DFT results

Q: What does derived from HSE06, and from the study of self-trapping (r2SCAN, with the carrier's self-interaction removed), with any spin-orbit correction give for Ti2Y2O5S2 in #139?
A: The computed E_g (incl. any SOC shift) − STH level depth is 1.35 eV.

Task: estimate the r2SCAN+U+rVV10 result for VLaO3 in #62.
Answer: magnetic moment 0.00 μB per atom

Task: estimate the r²SCAN result for the (10-1) surface plane of MoSb2 in #12.
Answer: E_surf 0.61 J/m^2

Q: What does r2SCAN+rVV10 give for PdSrF4 in #140?
A: The formation energy from the elements is -2.86 eV per atom.

Q: What does the study of a defect (r2SCAN+rVV10, against HSE06's band edges, with one trapped carrier's self-interaction removed) give for an As dopant on a Se site in ScRbSe2 in #166?
A: The classical energy barrier to non-radiative capture at the defect is 0.69 eV, the acceptor-related emission peak energy is 1.11 eV and the energy of formation of the defect with the Fermi energy at the gap centre, in the growth limit that favours it is 0.80 eV.

Task: estimate the HSE06+D3 result for In2MgTe2S2 in #166.
Answer: computed direct band gap 2.39 eV, bandgap calculated with spin–orbit coupling (SOC) 1.79 eV, mass per unit volume 4.92 g/cm3 and E_compound − E_competing phases 61 meV atom⁻¹

Task: estimate the r²SCAN result for Sn5GaMn6Hf in #187.
Answer: formation energy from the elements -0.12 eV per atom

Q: What does HSE06 give for ordered In0.25Ga1.75O3 in #2?
A: The bandgap calculated with spin–orbit coupling (SOC) is 3.93 eV, the mass per unit volume is 6.02 g/cm3 and the E_compound − E_competing phases is 7 meV atom⁻¹.

Q: What does vdW-DF-cx give for Bi2Ba3Te2S4 in #166?
A: The formation energy from the elements is -1.33 eV per atom.

Task: estimate the r²SCAN result for ZrThC2 in #166 (nonmagnetic calculation).
Answer: formation energy from the elements -0.57 eV per atom

Task: estimate the GGA-PBEsol result for Zr5MgN6 in #12.
Answer: formation energy from the elements -1.80 eV per atom

Q: What does r²SCAN give for BeZn4S5 in #82?
A: The formation energy from the elements is -1.02 eV per atom.

Q: What does r²SCAN give for AgOsGd2 in #123?
A: The volume per atom is 22.4 Å^3/atom.

Q: What does r²SCAN give for ZnMg2S3 in #43?
A: The magnetic moment is 0.00 μB per atom.

Q: What does r2SCAN+U, scaled to measurement give for In2CaF8 in #12?
A: The r²SCAN+U emission energy E_em of Mn²⁺ is 2.28 eV.

Task: estimate the HSE06 result for FeCoBi2O6 in #146.
Answer: computed energy band gap 2.96 eV

Task: estimate the r²SCAN result for OsTi16C8As7 in #187.
Answer: mass per unit volume 6.18 g/cm3, E_compound − E_competing phases 105 meV atom⁻¹, atomization energy per atom 6.03 eV per atom and electronic density of states at the Fermi level N(E_F) 0.63 per eV per atom

Q: What does r2SCAN+rVV10 give for Sr2Te5 in #63?
A: The mass per unit volume is 5.80 g/cm3, the E_compound − E_competing phases is 160 meV atom⁻¹, the atomization energy per atom is 3.35 eV per atom and the electronic density of states at the Fermi level N(E_F) is 0.74 per eV per atom.

Q: What does r²SCAN give for SnHg3Mg4 in #123?
A: The magnetic moment is 0.00 μB per atom.

Task: estimate the r2SCAN+U result for MoMg2O4 in #91.
Answer: magnetic moment 0.00 μB per atom

Q: What does r²SCAN give for Cr2SiB2 in Cmmm?
A: The mass per unit volume is 5.84 g/cm3, the E_compound − E_competing phases is 30 meV atom⁻¹, the atomization energy per atom is 5.13 eV per atom and the electronic density of states at the Fermi level N(E_F) is 0.29 per eV per atom.

Q: What does r²SCAN give for the (110) surface plane of AuRh3La4 in #25?
A: The E_surf is 0.85 J/m^2.

Q: What does r2SCAN+rVV10 give for ScZnRbS3 in #63?
A: The mass per unit volume is 3.49 g/cm3, the E_compound − E_competing phases is -7 meV atom⁻¹ and the atomization energy per atom is 4.34 eV per atom.

Q: What does r²SCAN give for a neutral N vacancy in Sr5Ti2N6 in P-1 (N-rich)?
A: The ΔE_f is 3.24 eV.